Simulation summary

HfSi(210) surface reaction SiCl2CH3* → SiClCH3* + Cl* (Si-terminated slab, cell edges b < c < a) by rev-vdW-DF2 → Si-Cl distance in the transition state (breaking bond) 2.86 Å, magnitude of the transition state's imaginary frequency (rigid slab) 103 cm-1, net Bader charge on the adsorbate in the transition state -0.88 e, zero-point correction to the forward barrier -0.02 eV
elementary step cyclo[CH(SiCl2)CHCHCHCH]* → cyclo[CH(SiCl)CHCHCHCH]* + Cl* on C54-type TiSi2(131) with mixed Si/Ti termination (lattice setting a < b < c) by rev-vdW-DF2 (remark: the saddle has no imaginary mode on a rigid slab; the barrier may be too low, as DFT didn't follow the whole path) → Si-Cl distance in the transition state (breaking bond) 3.51 Å, net Bader charge on the adsorbate in the transition state -1.70 e, zero-point correction to the forward barrier -0.02 eV
SiH3Cl* → SiH3* + Cl* step on CsCl-type RuSi(110) with Ru/Si termination and a CO precoverage of 6.2 nm⁻², 0.97 nm² surface supercell by rev-vdW-DF2 → Si-Cl distance in the transition state (breaking bond) 2.41 Å, magnitude of the transition state's imaginary frequency (rigid slab) 124 cm-1, net Bader charge on the adsorbate in the transition state -0.18 e, zero-point correction to the forward barrier -0.02 eV
elementary step SiCl4* + * → SiCl3* + Cl* on Rh(100) by rev-vdW-DF2 (remark: the saddle is mainly another motion than the bond's breaking; further bonds break past the saddle) → Si-Cl distance in the transition state (breaking bond) 2.08 Å, magnitude of the transition state's imaginary frequency (rigid slab) 87 cm-1, net Bader charge on the adsorbate in the transition state -0.03 e, zero-point correction to the forward barrier -0.02 eV
dissociation of adsorbed SiH3Cl into adsorbed SiH3 and Cl on CH2CHCH2-precovered Co/Si-terminated CoSi(100) (3.4 CH2CHCH2/nm²), 1.17 nm² surface supercell by rev-vdW-DF2 (remark: the layer rearranges into a higher form than its reference, and a lower one may exist) → Si-Cl distance in the transition state (breaking bond) 3.15 Å, magnitude of the transition state's imaginary frequency (rigid slab) 97 cm-1, net Bader charge on the adsorbate in the transition state -0.49 e, zero-point correction to the forward barrier -0.01 eV